Sb-doped MgZnO2 (Pmc2₁) with 3.12% of the Mg sites replaced by Sb (6.6×10²⁰ cm⁻³), ordered alloy supercell, periodic charge-neutral doping, pristine r2SCAN lattice constants, SOC not included | TASK on r2SCAN geometries (remark: the same calculation in HSE06 missed its lab check) | Fermi level with the valence band maximum set to zero: 4.353 eV | absorption-edge blueshift: 0.580 eV